DFT (PBEsol) run on Ag7Te3Se (space group Cm, no. 8), neutral Vac_Ag defect (site 5 of 5), 33-atom simulation cell finished: density of states within about 0.4 eV of the Fermi level = 0.402 states/eV per atom
DFT (PBEsol) run on Pt3Fe (space group P4/mmm, no. 123), Sn_Pt defect (site 2 of 2), on 1 of 24 sublattice sites finished: density of states within about 0.4 eV of the Fermi level = 0.888 states/eV per atom, spin polarisation near the Fermi level = 2.96 %, net spin moment of the cell = 0.296 μB, largest spin moment on one atom = 3.302 μB
r2SCAN meta-GGA run on TlAgLi2Cl6 (space group R3, no. 146), Al_Tl defect, on 1 of 4 sublattice sites finished: substitution energy = -3.39 eV
r2SCAN meta-GGA run on SmCsS2 (space group R-3m, no. 166) finished: mean Fermi velocity = 0.561 10⁵ m/s, spin polarisation near the Fermi level = 100 %, largest spin moment on one atom = 5.163 μB
HISS+SOC run on ordered LaFeGe0.5Si0.5 (space group P4mm, no. 99) finished: density of states within about 0.4 eV of the Fermi level = 0.621 states/eV per atom
GW (G0W0 from PBEsol) run on AlGa4N3P2 (space group C2, no. 5) finished: theoretical band gap = 2.35 eV
DFT-LDA run on La4SbP2Se (space group P2/m, no. 10), neutral Sb_Se defect, 32-atom simulation cell finished: density of states within about 0.4 eV of the Fermi level = 0.265 states/eV per atom
HSE12s run on MnAl6 (space group Cmcm), Ni substituting for Al (site 1 of 3), 1 in 24 finished: density of states within about 0.4 eV of the Fermi level = 0.250 states/eV per atom
DFT-LDA run on NiTiSi (space group P-62m, no. 189) finished: density of states within about 0.4 eV of the Fermi level = 0.684 states/eV per atom
HSE06 hybrid DFT run on AgCuLi2O4 (space group Pmm2, no. 25) finished: density of states within about 0.4 eV of the Fermi level = 0.234 states/eV per atom
DFT (PBEsol) run on InHg2CuSe4(010) (space group Cm, no. 8), 8.4 Å thin film finished: surface energy = 0.24 J/m2
HSE06 hybrid DFT run on MgAgSn (space group F-43m), (110) surface, 4.6 Å film (remark: doubtful) finished: density of states within about 0.2 eV of the Fermi level = 0.452 states/eV per atom